Calculated properties

formula & space group & method & shear modulus μ [GPa] & tensile modulus [GPa] \\
\hline
PbTlXeF3 & P4/nmm & r²SCAN+rVV10 & 9 & 22 \\
zinc-blende magnesium selenide & - & r²SCAN+rVV10 & 17 & 46 \\
CaSiB3 & I41/amd & r2SCAN & 79 & 196 \\
Be4Ni2Zr3 & C2/m & r2SCAN & 56 & 148 \\